[HSE06+D3] Li2HgSnTe4 in I-42m: magnetic moment per atom = 0.00 μ_B/atom